* CrB-type SrGe (Cmcm): r2SCAN meta-GGA spin polarisation of the current, negative for the minority spin 0.0 %
* LaThPd₂P₂ (P3̄m1): r2SCAN meta-GGA spin polarisation of the current, negative for the minority spin 0.0 %, lowest plasma frequency of any direction 1.58 eV, highest plasma frequency of any direction 2.72 eV, resistivity times mean free path 26.8 10⁻¹⁶ Ω m², resistivity times mean free path, along the best axis 21.9 10⁻¹⁶ Ω m², resistivity times mean free path, along the worst axis 47.9 10⁻¹⁶ Ω m²
* full-Heusler LiIrGa₂: r2SCAN meta-GGA spin polarisation of the current, negative for the minority spin 0.0 %, lowest plasma frequency of any direction 7.59 eV, highest plasma frequency of any direction 7.59 eV, resistivity times mean free path 8.2 10⁻¹⁶ Ω m², resistivity times mean free path, along the best axis 8.2 10⁻¹⁶ Ω m², resistivity times mean free path, along the worst axis 8.2 10⁻¹⁶ Ω m²
* RhGa₃ (P4₂/mnm): r2SCAN meta-GGA spin polarisation of the current, negative for the minority spin 0.0 %, lowest plasma frequency of any direction 1.53 eV, highest plasma frequency of any direction 2.25 eV, resistivity times mean free path 60.0 10⁻¹⁶ Ω m², resistivity times mean free path, along the best axis 39.6 10⁻¹⁶ Ω m², resistivity times mean free path, along the worst axis 80.9 10⁻¹⁶ Ω m²
* PdTe2 (P-3m1): r2SCAN+rVV10 spin polarisation of the current, negative for the minority spin 0.0 %, root-mean-square Fermi velocity 7.84 10⁵ m/s, lowest plasma frequency of any direction 5.17 eV, resistivity times mean free path 13.7 10⁻¹⁶ Ω m², resistivity times mean free path, along the best axis 13.0 10⁻¹⁶ Ω m², resistivity times mean free path, along the worst axis 15.2 10⁻¹⁶ Ω m²
* Lu2Ir2Al (Immm): DFT (PBEsol) spin polarisation of the current, negative for the minority spin 0.0 %, difference between the highest and the lowest plasma frequency 2.34 eV
* NbPtGe (Pnma): DFT (PBEsol) spin polarisation of the current, negative for the minority spin 0.0 %, ratio of the highest to the lowest plasma frequency 1.11
* Li₃PdH₃ (P4/mmm): DFT (PBEsol) spin polarisation of the current, negative for the minority spin 0.0 %
* Ta6NbAl (Pm-3): r2SCAN meta-GGA spin polarisation of the current, negative for the minority spin 0.0 %, lowest plasma frequency of any direction 3.02 eV, highest plasma frequency of any direction 3.02 eV, resistivity times mean free path 16.9 10⁻¹⁶ Ω m², resistivity times mean free path, along the best axis 16.9 10⁻¹⁶ Ω m², resistivity times mean free path, along the worst axis 16.9 10⁻¹⁶ Ω m²
* Sr5Ag6Te2 (R-3m): r2SCAN+rVV10 spin polarisation of the current, negative for the minority spin 0.0 %, root-mean-square Fermi velocity 7.49 10⁵ m/s, lowest plasma frequency of any direction 0.53 eV, resistivity times mean free path 28.9 10⁻¹⁶ Ω m², resistivity times mean free path, along the best axis 19.5 10⁻¹⁶ Ω m², resistivity times mean free path, along the worst axis 893.8 10⁻¹⁶ Ω m²
* LaCuBi₂ (P4/nmm): r2SCAN+rVV10 spin polarisation of the current, negative for the minority spin 0.0 %, root-mean-square Fermi velocity 9.55 10⁵ m/s, lowest plasma frequency of any direction 2.17 eV, resistivity times mean free path 21.0 10⁻¹⁶ Ω m², resistivity times mean free path, along the best axis 15.7 10⁻¹⁶ Ω m², resistivity times mean free path, along the worst axis 65.4 10⁻¹⁶ Ω m²
* ZrTiNi₃Pt₃ (P6₃/mmc): r2SCAN meta-GGA spin polarisation of the current, negative for the minority spin 0.0 %, lowest plasma frequency of any direction 1.40 eV, highest plasma frequency of any direction 1.70 eV, resistivity times mean free path 73.6 10⁻¹⁶ Ω m², resistivity times mean free path, along the best axis 72.2 10⁻¹⁶ Ω m², resistivity times mean free path, along the worst axis 74.4 10⁻¹⁶ Ω m²